## Si(111), with one H on each top Si atom, after replacing 7.8 H per nm² by Br, removal of one surface atom as SiBr4(g), 1.15 nm² cell
RPBE//r²SCAN+rVV10 results
remark: not checked against measurements; an upper bound; its electronic state is in doubt
removal energy at the easiest site found, with any ligands taken from the surface: 4.22 eV

## initially bare Cu(100), after adsorbing 15.8 Cl per nm², removal of one surface atom as Cu(g), 1.01 nm² cell
RPBE//r²SCAN+rVV10 results
remark: not checked against measurements; a rebuilt layer, which a real surface needn't reach; an upper bound
removal energy at the easiest site found, with any ligands taken from the surface: 3.15 eV

## HF/hydroxylated m-HfO₂(001), θ(HF) = 5.7 nm⁻², bridging OH before adsorption 7.6 nm⁻², removal of one surface atom as HfF4(g), in-plane supercell area: 1.05 nm2
rev-vdW-DF2//r²SCAN+rVV10 results
remark: not checked against measurements; a rebuilt layer, which a real surface needn't reach; an upper bound
removal energy at the easiest site found, with any ligands taken from the surface: 6.13 eV

## initially unpassivated aluminum (111) surface with bromine adsorbed to an areal density of 1.2 atoms/nm², removal of one surface atom as AlBr(g), in-plane supercell area: 0.83 nm2
rev-vdW-DF2//r²SCAN+rVV10 results
remark: not checked against measurements; an upper bound
removal energy at the easiest site found, with any ligands taken from the surface: 2.23 eV

## Si₀.₅Ge₀.₅(100)-(2×1) bearing one H on each dimer atom, following adsorption of 0.8 HF per square nanometre, removal of one surface atom as GeH2(g), in-plane supercell area: 1.23 nm2
rev-vdW-DF2//r²SCAN+rVV10 results
remark: not checked against measurements; a rebuilt layer, which a real surface needn't reach; an upper bound; one random arrangement of the alloy
removal energy at the easiest site found, with any ligands taken from the surface: 3.50 eV

## AlN(10-10), with one OH on each top Al and one H on each top N, after adsorbing 6.5 HF per nm², removal of one surface atom as NH3(g), in-plane supercell area: 0.93 nm2
HSE06//r²SCAN+rVV10 results
remark: not checked against measurements; a rebuilt layer, which a real surface needn't reach; an upper bound; the starting surface has a lower form
removal energy at the easiest site found, with any ligands taken from the surface: 0.33 eV

## initially clean α-Al₂O₃(0001) surface after adsorption of 10.2 HF molecules per nm², removal of one surface atom as AlF3(g), in-plane supercell area: 1.37 nm2
RPBE//r²SCAN+rVV10 results
remark: not checked against measurements; a rebuilt layer, which a real surface needn't reach; an upper bound
removal energy at the easiest site found, with any ligands taken from the surface: 1.91 eV

## surface obtained by adsorbing 6.0 HF per nm² on bare a-InGaZnO₄, removal of one surface atom as GaF3(g), in-plane supercell area: 1.16 nm2
RPBE//r²SCAN+rVV10 results
remark: not checked against measurements; a rebuilt layer, which a real surface needn't reach; an upper bound; one patch of a glass that a learned potential made
removal energy at the easiest site found, with any ligands taken from the surface: 2.61 eV